Simulation summary

Calculations on Ga2Al3PBi4 in R3m with r²SCAN yield a volume of 30 Å³ per atom.
Calculations on C4 Si1 Ta1 V2 in P3m1, trigonal (+2% equibiaxial strain in (10-10), other strain components zero) with r²SCAN+SOC yield a D(E) averaged from about 0.2 eV below to about 0.2 eV above E_F of 0.598 states/eV per atom, a strain energy of 14.12 meV atom⁻¹ and a mean biaxial stress (tension positive) of 9.160 GPa.
Calculations on Ga1 O3 V1 in R-3, rhombohedral with HSE06 (remark: without LO-TO splitting) yield a highest optical phonon frequency at Γ of 710 cm^-1.
Calculations on C5 Mo1 Si3 W1 in R3m, rhombohedral with PET-OMat-S (machine-learned potential) yield an elastic tensor component C44 of 61.68 GPa, a ν_VRH of 0.324, a longitudinal wave velocity of the polycrystalline aggregate of 7.261 km/s, an isotropic aggregate V_S of 3.709 km/s and an elastic Debye temperature θ_D of 549.2 K.
Calculations on Ag3 Si1 in C2/m, monoclinic with HSE06 yield a calculated band-gap energy of 0.0 eV.
Calculations on H6 Hf1 K2 in P-62m, hexagonal (biaxial ε_∥ = +1.5%, (0001) plane) with HSE06 yield a calculated band-gap energy of 4.9 eV.
With PBEsol, we obtain for Tl3H2Br in Immm (at 1.5 GPa) a volume of 21 Å³ per atom.
Calculations on B4AsP3 in Cm with optB86b-vdW (remark: doubtful) yield an electron effective mass of 0.35 mₑ.
Calculations on Ag1 Pd2 Pt5 in Amm2, orthorhombic with r²SCAN-L yield a volume of 16 Å³ per atom.
Calculations on Ge2 In1 in C2/m, monoclinic with LDA yield a minimum optical phonon frequency ω_min at the Γ point (imaginary modes negative) of 46.43 cm^-1.
Calculations on ordered Ga0.875Al0.125P in R3m, rhombohedral with HSE06 yield a calculated band-gap energy of 2.2 eV.
With PBEsol+D3, we obtain for In2 Mg1 O6 Sn1 in R3, rhombohedral (+1% [1-100] uniaxial strain, lateral dimensions fixed) a calculated direct gap E_g,dir of 1.829 eV.